Within r2SCAN+rVV10 with HSE06 band edges, a TiC(100) contact to Sb$_{2}$Te$_{3}$ monolayer (remark: this method failed a lab check: a barrier's change between two contacts, against spectra) is found to have an n-type Schottky barrier height of 0.0486 eV and a p-type Schottky barrier height of 0.685 eV.
Within r2SCAN+rVV10 with HSE06 band edges, FeAl$_{3}$Si$_{2}$(001) on top of SrHBr(001) (remark: this method failed a lab check: a barrier's change between two metals on one substrate) is found to have an n-type Schottky barrier height of 1.56 eV and a p-type Schottky barrier height of 3.22 eV.
Within HSE06 + spin-orbit coupling, the CdSe/Mg$_{0.6875}$Cd$_{0.3125}$Se interface grown on Zn$_{0.125}$Cd$_{0.875}$Se(001) is found to have a conduction band offset ΔE$_{c}$ (positive if lower in CdSe) of 0.824 eV, a valence band offset ΔE$_{v}$ (positive if lower in Mg0.6875Cd0.3125Se) of 0.453 eV, a calculated band gap of CdSe of 1.37 eV and a calculated band gap of Mg0.6875Cd0.3125Se of 2.65 eV.
Cr$_{2}$O$_{3}$(0001) on top of SiO$_{2}$(101) (P4$_{1}$2$_{1}$2) was studied in r2SCAN+rVV10, where its shortest nearest-neighbor distance across the interface equals 1.61 Å.
GaAs(110) on top of Cu$_{2}$CdGeSe$_{4}$(001), lattice match 2 was studied in r2SCAN+rVV10, where its work of separation W$_{sep}$ equals 0.397 J/m2, its shortest nearest-neighbor distance across the interface equals 2.41 Å and its interface dipole Δ equals -0.565 eV.
Li$_{4}$TeO$_{5}$ [P-1, #2] was studied in r2SCAN, where its net magnetic moment μ equals 0.00 Bohr magnetons per atom.
LaRu$_{2}$(100) on top of CaO(100) was studied in r2SCAN+rVV10 with HSE06 band edges (remark: this method failed a lab check: a barrier's change between two metals on one substrate), where its n-type Schottky barrier height equals 1.88 eV and its p-type Schottky barrier height equals 3.43 eV.
Within r2SCAN+rVV10, Li$_{2}$S(111) on top of tetragonal PbTiO$_{3}$(100), lattice match 2 is found to have a work of separation W$_{sep}$ of 0.850 J/m2, a shortest nearest-neighbor distance across the interface of 1.91 Å and an interface dipole Δ of -0.929 eV.
Within r2SCAN+rVV10, FeRh(111) on top of InSe(0001) (P6$_{3}$/mmc) is found to have a shortest nearest-neighbor distance across the interface of 2.45 Å and an interface dipole Δ of 0.269 eV.
Within r2SCAN+rVV10 with HSE06 band edges, the CaF$_{2}$(111)/Ca$_{3}$AsN(110) interface, lattice match 3 is found to have a valence band offset ΔE$_{v}$ (positive if lower in Ca$_{3}$AsN) of -7.49 eV and a conduction band offset ΔE$_{c}$ (positive if lower in Ca$_{3}$AsN) of 0.373 eV.
BAs(110) with a Lu overlayer was studied in r2SCAN, where its interface energy equals -2.27 J/m2.
Within r2SCAN+rVV10, TiAl$_{3}$(001) on top of CdO(100) is found to have a shortest nearest-neighbor distance across the interface of 1.76 Å and an interface dipole Δ of 0.973 eV.